First-principles data

At the PBEsol on r²SCAN+rVV10 geometries level, the TiN/Al0.67Sc0.33N/TiN stack in short circuit ((0001)-oriented wurtzite film, Ti-terminated (111) electrodes) (8 cation planes thick, ordered alloy with zigzag chains of the rarer cation, rock-salt TiN strained to fit the film, abrupt single-domain model, with 1/3 H added for each outermost cation at its top interface, polarized away from the top interface) (remark: not checked against measurements; the electrode is strained by up to 5.6%) shows a ΔΦBn (top interface, vs. stoichiometric interface) of 0.02 eV.

At the LDA on r²SCAN+rVV10 geometries level, ferroelectric orthorhombic (Pca2_1) Hf0.5Zr0.5O2(001) sandwiched between short-circuited Si-terminated CoSi2(001) electrodes (8 cation planes thick, ordered alloy, fluorite-type CoSi2 strained to fit the film, abrupt single-domain model, polarization counted from cubic fluorite, with 1 O removed for each outermost cation at its top interface, polarized away from the top interface) (remark: not checked against measurements; the electrode is strained by up to 5.1%) shows a ΔΦBn (top interface, vs. stoichiometric interface) of -0.04 eV.

According to PBEsol on r²SCAN+rVV10 geometries, a ferroelectric Pca2_1 HfO2(001) film sandwiched between Ti-terminated TiN(111) electrodes under short-circuit conditions (8 cation planes thick, rock-salt TiN strained to fit the film, abrupt single-domain model, polarization counted from cubic fluorite, with 1 O added for each outermost cation at its top interface, polarized toward the top interface) (remark: not checked against measurements) has a ΔΦBn (top interface, vs. stoichiometric interface) of -0.36 eV.

At the RPBE on r²SCAN+rVV10 geometries level, an MFM capacitor at 0 V (ferroelectric: tetragonal P4mm BaTiO3 (001), both electrodes: Pt (001)) (17 cation planes thick, ending in BaO, fcc Pt strained to fit the film, abrupt single-domain model, with Sr in place of all the outermost cations at its top interface, polarized away from the top interface) (remark: not checked against measurements) shows a ΔΦBn (top interface, vs. stoichiometric interface) of 0.27 eV.

At the RPBE on r²SCAN+rVV10 geometries level, a shorted capacitor of polar (Pca21) HfO2 (001) between W(110) electrodes (8 cation planes thick, bcc W strained to fit the film, abrupt single-domain model, polarization counted from cubic fluorite, with 1/2 O removed and 1/2 N added for each outermost cation at its top interface, polarized toward the top interface) (remark: not checked against measurements) shows a ΔΦBn (top interface, vs. stoichiometric interface) of -0.90 eV.

According to LDA on r²SCAN+rVV10 geometries, a ferroelectric Pca2_1 ZrO2(001) film sandwiched between Ti-terminated TiN(111) electrodes under short-circuit conditions (8 cation planes thick, rock-salt TiN strained to fit the film, abrupt single-domain model, polarization counted from cubic fluorite, with 1/2 O removed and 1/2 F added for each outermost cation at its top interface, polarized toward the top interface) (remark: not checked against measurements; a band edge is near the Fermi level in r2SCAN+rVV10, so carriers may spill into the film in the reference capacitor; electrons in the film probably pin an interface's barrier in the reference capacitor) has a ΔΦBn (top interface, vs. stoichiometric interface) of 0.32 eV.

At the r²SCAN+rVV10 level, a shorted capacitor of polar (Pca21) Hf0.5Zr0.5O2 (111) between Ir(111) electrodes (6 cation planes thick, ordered alloy, fcc Ir strained to fit the film, abrupt single-domain model, polarization counted from cubic fluorite, with 1/2 O removed and 1/2 N added for each outermost cation at its top interface, polarized toward the top interface) (remark: not checked against measurements) shows a ΔΦBn (top interface, vs. stoichiometric interface) of -0.54 eV.

According to LDA on r²SCAN+rVV10 geometries, a shorted capacitor of polar (Pca21) Hf0.5Zr0.5O2 (001) between O-ended RuO2(100) electrodes (8 cation planes thick, ordered alloy, rutile RuO2 strained to fit the film, abrupt single-domain model, polarization counted from cubic fluorite, with 1/2 N added for each outermost cation at its top interface, polarized toward the top interface) (remark: not checked against measurements; sensitive to spin; sensitive to spin in the reference capacitor; the reference film became distorted at an interface) has a ΔΦBn (top interface, vs. stoichiometric interface) of 1.12 eV.

According to r²SCAN+rVV10, a short-circuited Ru(0001)/Hf0.5Zr0.5O2(111)/Ru(0001) capacitor with a polar Pca2_1 film (6 cation planes thick, ordered alloy, hcp Ru strained to fit the film, abrupt single-domain model, polarization counted from cubic fluorite, with In in place of all the outermost cations and 1/2 O removed for each outermost cation at its top interface, polarized away from the top interface) (remark: not checked against measurements) has a ΔΦBn (top interface, vs. stoichiometric interface) of 0.85 eV.

According to RPBE on r²SCAN+rVV10 geometries, a ferroelectric Pca2_1 Hf0.5Zr0.5O2(001) film sandwiched between N-terminated TiN(111) electrodes under short-circuit conditions (8 cation planes thick, ordered alloy, rock-salt TiN strained to fit the film, abrupt single-domain model, polarization counted from cubic fluorite, with 1 O removed for each outermost cation at its top interface, polarized toward the top interface) (remark: not checked against measurements; an electrode reconstructed; an electrode reconstructed in the reference capacitor) has a ΔΦBn (top interface, vs. stoichiometric interface) of -3.41 eV.

According to PBEsol on r²SCAN+rVV10 geometries, a shorted capacitor of polar (Pca21) ZrO2 (111) between Ru(0001) electrodes (6 cation planes thick, hcp Ru strained to fit the film, abrupt single-domain model, polarization counted from cubic fluorite, with 1/2 O removed for each outermost cation at its top interface, polarized away from the top interface) (remark: not checked against measurements) has a ΔΦBn (top interface, vs. stoichiometric interface) of -0.19 eV.

At the PBEsol on r²SCAN+rVV10 geometries level, a shorted capacitor of wurtzite AlN (0001) between Pt(111) electrodes (8 cation planes thick, fcc Pt strained to fit the film, abrupt single-domain model, with 1/3 N removed for each outermost cation at its top interface, polarized toward the top interface) (remark: not checked against measurements; an electrode reconstructed; an electrode reconstructed in the reference capacitor) shows a ΔΦBn (top interface, vs. stoichiometric interface) of -1.86 eV.

According to r²SCAN+rVV10, a short-circuited metal-ferroelectric-metal capacitor of P4mm PbTiO3(001) with RuO2-terminated SrRuO3(001) as the metal (17 cation planes thick, ending in PbO, cubic perovskite SrRuO3 strained to fit the film, abrupt single-domain model, with La in place of all the outermost cations at its top interface, polarized away from the top interface) (remark: not checked against measurements; sensitive to spin; carriers spilled into the film in r2SCAN+rVV10, so barriers and fields reflect a pinned band edge, not the interface; a band edge is near the Fermi level in r2SCAN+rVV10, so carriers may spill into the film in the reference capacitor) has a ΔΦBn (top interface, vs. stoichiometric interface) of -0.57 eV.

At the r²SCAN+rVV10 level, a shorted capacitor of polar (Pca21) Hf0.5Zr0.5O2 (111) between Rh(111) electrodes (6 cation planes thick, ordered alloy, fcc Rh strained to fit the film, abrupt single-domain model, polarization counted from cubic fluorite, with 1/2 H added for each outermost cation at its top interface, polarized toward the top interface) (remark: not checked against measurements) shows a ΔΦBn (top interface, vs. stoichiometric interface) of 0.01 eV.

According to LDA on r²SCAN+rVV10 geometries, a shorted capacitor of polar (Pca21) ZrO2 (001) between Mo(110) electrodes (8 cation planes thick, bcc Mo strained to fit the film, abrupt single-domain model, polarization counted from cubic fluorite, with 1/2 O added for each outermost cation at its top interface, polarized away from the top interface) (remark: not checked against measurements) has a ΔΦBn (top interface, vs. stoichiometric interface) of -0.14 eV.

At the RPBE on r²SCAN+rVV10 geometries level, a shorted capacitor of polar (Pca21) Hf0.5Zr0.5O2 (001) between Mo(110) electrodes (8 cation planes thick, ordered alloy, bcc Mo strained to fit the film, abrupt single-domain model, polarization counted from cubic fluorite, with Zn in place of all the outermost cations and 1 O removed for each outermost cation at its top interface, polarized toward the top interface) (remark: not checked against measurements; the film became distorted at an interface) shows a ΔΦBn (top interface, vs. stoichiometric interface) of 0.20 eV.

At the PBEsol on r²SCAN+rVV10 geometries level, a slab of hexagonal wurtzite Al0.67Sc0.33N(0001) in contact on both sides with the (0001) surface of short-circuited ruthenium electrodes (8 cation planes thick, ordered alloy with zigzag chains of the rarer cation, hcp Ru strained to fit the film, abrupt single-domain model, with 1 N added for each outermost cation at its top interface, polarized away from the top interface) (remark: not checked against measurements) shows a ΔΦBn (top interface, vs. stoichiometric interface) of 0.91 eV.

At the PBEsol on r²SCAN+rVV10 geometries level, a short-circuited W(110)/ZrO2(001)/W(110) capacitor with a polar Pca2_1 film (8 cation planes thick, bcc W strained to fit the film, abrupt single-domain model, polarization counted from cubic fluorite, with 1 O removed for each outermost cation at its top interface, polarized toward the top interface) (remark: not checked against measurements) shows a ΔΦBn (top interface, vs. stoichiometric interface) of -1.25 eV.

At the TASK on r²SCAN+rVV10 geometries level, a ferroelectric Pca2_1 Hf0.5Zr0.5O2(001) film sandwiched between O-terminated IrO2(100) electrodes under short-circuit conditions (8 cation planes thick, ordered alloy, rutile IrO2 strained to fit the film, abrupt single-domain model, polarization counted from cubic fluorite, with 1 O removed for each outermost cation at its top interface, polarized away from the top interface) (remark: not checked against measurements; an electrode reconstructed; the reference film became distorted at an interface) shows a ΔΦBn (top interface, vs. stoichiometric interface) of -1.37 eV.

According to r²SCAN+rVV10, a short-circuited Pt(111)/wurtzite Al0.67Sc0.33N(0001)/Pt(111) capacitor (8 cation planes thick, ordered alloy with zigzag chains of the rarer cation, fcc Pt strained to fit the film, abrupt single-domain model, with Ga in place of all the outermost cations at its top interface, polarized toward the top interface) (remark: not checked against measurements) has a ΔΦBn (top interface, vs. stoichiometric interface) of 0.07 eV.

At the LDA on r²SCAN+rVV10 geometries level, a short-circuited Mo(110)/HfO2(001)/Mo(110) capacitor with a polar Pca2_1 film (8 cation planes thick, bcc Mo strained to fit the film, abrupt single-domain model, polarization counted from cubic fluorite, with 1/2 O removed and 1/2 N added for each outermost cation at its top interface, polarized away from the top interface) (remark: not checked against measurements) shows a ΔΦBn (top interface, vs. stoichiometric interface) of 0.15 eV.